DFT results

bond scission of adsorbed CCCCHO that gives CCCCO* and H* on molybdenum (110) by RPBE//rev-vdW-DF2 => transition-state energy relative to the adsorbed reactant 1.17 eV
the reaction Ru(C2H5)Cp(CO)2* → Ru(CH3CH)Cp(CO)2* + H* on Ru(0001) precovered with 7.5 H per nm², 1.59 nm² cell by rev-vdW-DF2 (remark: this method missed its lab check on clean surfaces' barriers) => transition-state energy relative to the adsorbed reactant 0.27 eV, transition-state energy relative to the gas-phase reactant -2.33 eV, E_TS(covered) − E_TS(clean), both relative to the gas phase 0.20 eV